Relaxed structures from a DFT study of a recoiling Al atom in AlN (P63mc); wurtzite structure, bonded to 4 N, 192-atom cell at 0 K, 43° from pointing at a bonded neighbour, on a line that passes 1.0 Å from the N atom 3.5 Å ahead

They can include metastable forms, forms that only their symmetry keeps from distorting, and reference structures, such as a clean host or a free molecule. Many lattices were held, and may come from another functional. Learned potentials proposed many of the starting structures, and made any amorphous part.

A supercell after a recoil (96 Al and 96 N atoms), relaxed in r2SCAN:
192
Lattice="4.6548 8.0624 -9.9511 -4.6548 -8.0624 -9.9511 -4.6548 13.4373 0" pbc="T T T"
N -0.139 1.929 -18.051
N -3.249 7.315 -18.09
N -4.787 9.994 -18.076
N -3.245 12.665 -18.101
N -1.674 4.606 -18.04
Al -1.707 1.008 -17.53
Al -1.695 6.419 -17.534
Al -3.231 9.111 -17.506
Al -4.797 11.788 -17.496
Al -0.106 3.719 -17.371
N -1.752 0.957 -15.645
N -3.304 3.715 -15.617
N -4.812 6.408 -15.604
N -1.74 6.445 -15.637
N -3.245 9.122 -15.605
N -0.159 9.162 -15.617
N -4.797 11.786 -15.592
N -1.687 11.789 -15.597
N -3.208 14.428 -15.641
N -0.309 3.6 -15.483
N -6.325 9.092 -15.542
Al -0.165 1.758 -15.154
Al -1.791 4.654 -15.124
Al -3.292 7.34 -15.053
Al -0.215 7.384 -15.119
Al -1.707 -0.787 -14.988
Al -3.237 1.928 -15.01
Al -4.814 4.62 -15.003
Al -4.788 10.008 -14.986
Al -1.698 10.019 -15.005
Al -3.23 12.671 -15.006
Al -0.012 3.674 -13.614
Al 1.525 6.327 -13.62
N -0.116 1.865 -13.237
N -1.62 4.661 -13.164
N -0.136 7.228 -13.163
N -3.303 7.346 -13.151
N -3.242 -3.439 -13.091
N -4.787 -0.751 -13.081
N -1.688 -0.751 -13.093
N -3.216 1.948 -13.109
N -4.758 4.622 -13.104
N -6.354 7.306 -13.092
N -4.794 10.008 -13.092
N -1.671 9.967 -13.104
N 1.416 9.969 -13.109
N -3.228 12.669 -13.105
N -0.133 12.674 -13.094
N -1.694 15.382 -13.101
N 1.342 4.664 -12.913
Al -1.788 6.469 -12.67
Al -3.235 -1.65 -12.493
Al -4.777 1.043 -12.51
Al -1.658 1.054 -12.534
Al -6.326 3.725 -12.515
Al -3.181 3.733 -12.52
Al -4.815 6.409 -12.517
Al -0.114 9.047 -12.52
Al -6.35 9.105 -12.504
Al -3.247 9.124 -12.518
Al -4.789 11.799 -12.505
Al -1.678 11.774 -12.515
Al 1.419 11.774 -12.51
Al -3.233 14.48 -12.544
Al -0.145 14.478 -12.519
Al -1.718 17.181 -12.51
Al 0.186 5.337 -11.616
N -1.58 6.352 -10.721
N -4.781 -4.348 -10.596
N -6.327 -1.657 -10.587
N -3.223 -1.651 -10.596
N -4.773 1.035 -10.609
N -1.657 1.065 -10.628
N -6.335 3.728 -10.621
N -3.222 3.735 -10.62
N -7.892 6.407 -10.61
N -4.763 6.409 -10.629
N -6.341 9.101 -10.613
N -3.221 9.08 -10.629
N -0.135 9.082 -10.62
N 2.96 9.062 -10.629
N -4.783 11.791 -10.61
N -1.685 11.783 -10.622
N 1.428 11.775 -10.609
N -3.237 14.497 -10.642
N -0.126 14.463 -10.619
N -1.655 17.145 -10.583
N -0.152 19.84 -10.642
N -0.089 3.856 -10.462
N 1.328 6.31 -10.46
Al -0.111 2.004 -10.071
Al 2.921 7.254 -10.07
Al -4.794 -6.142 -10.011
Al -3.233 -3.443 -9.974
Al -4.768 -0.759 -10.002
Al -1.677 -0.743 -10.011
Al -6.331 1.934 -10.037
Al -3.225 1.937 -10.038
Al -7.906 4.611 -10.042
Al -4.791 4.62 -10.025
Al -6.332 7.311 -10.025
Al -3.213 7.295 -10.047
Al -4.787 9.988 -10.025
Al -1.686 9.998 -10.025
Al 1.421 9.984 -10.039
Al -3.235 12.701 -10.043
Al -0.13 12.675 -10.037
Al 2.985 12.668 -10.001
Al -1.671 15.356 -10.028
Al 1.419 15.37 -10.037
Al -0.114 18.054 -10.029
Al -1.718 4.59 -9.929
Al -0.123 7.353 -9.927
Al 1.544 4.549 -9.789
N -0.119 1.959 -8.16
N -6.333 7.302 -8.151
N -3.221 7.299 -8.152
N 2.955 7.284 -8.159
N -4.78 9.993 -8.152
N -3.225 12.7 -8.15
N -3.243 -3.438 -8.072
N -4.77 -0.756 -8.09
N -1.683 -0.747 -8.101
N -6.338 1.937 -8.143
N -3.233 1.953 -8.145
N -4.791 4.622 -8.131
N -1.705 4.638 -8.066
N -0.158 7.316 -8.065
N -1.688 9.998 -8.131
N 1.402 9.983 -8.145
N -0.136 12.679 -8.144
N -1.683 15.37 -8.125
N 1.457 4.599 -7.967
Al -4.783 1.056 -7.561
Al -1.669 1.071 -7.579
Al -7.869 6.398 -7.574
Al -4.764 11.776 -7.574
Al 1.404 11.773 -7.561
Al -0.14 14.464 -7.554
Al -6.346 3.727 -7.545
Al -3.256 3.73 -7.508
Al -0.139 3.724 -7.504
Al -4.792 6.42 -7.529
Al -1.702 6.422 -7.475
Al 1.417 6.419 -7.503
Al -6.335 9.098 -7.466
Al -3.245 9.1 -7.529
Al -0.148 9.114 -7.507
Al -1.69 11.791 -7.545
Al -3.241 14.483 -7.545
Al -1.642 17.137 -7.469
Al -3.218 -1.67 -7.421
N -1.648 1.136 -5.695
N -6.214 9.028 -5.667
N -4.733 11.787 -5.69
N -3.24 3.725 -5.621
N -0.136 3.744 -5.614
N -4.774 6.384 -5.635
N -1.694 6.417 -5.598
N 1.401 6.406 -5.614
N -3.205 9.102 -5.634
N -0.135 9.103 -5.62
N -1.687 11.789 -5.646
N -3.24 14.484 -5.641
N -3.216 -1.435 -5.533
Al -1.548 -0.638 -5.203
Al -3.232 1.936 -5.059
Al -6.336 7.343 -5.07
Al -4.815 9.976 -5.07
Al -3.223 12.684 -5.055
Al -0.116 1.969 -5.037
Al -4.791 4.619 -5.042
Al -1.693 4.625 -5.026
Al 1.416 4.622 -5.038
Al -3.255 7.319 -5.033
Al -0.141 7.313 -5.026
Al -1.685 9.999 -5.042
Al -1.696 15.365 -5.035
N -1.617 -0.736 -3.287
N -4.803 9.997 -3.15
N -3.221 12.683 -3.154
N -0.138 1.934 -3.142
N -1.688 4.617 -3.131
N -3.239 7.309 -3.133
N -1.678 10 -3.143
Al -1.686 1.005 -2.583
Al -3.246 9.108 -2.568
Al -4.791 11.782 -2.594
Al -3.247 14.47 -2.554
Al -0.133 3.724 -2.542
Al -1.686 6.413 -2.544
N -3.223 9.1 -0.667
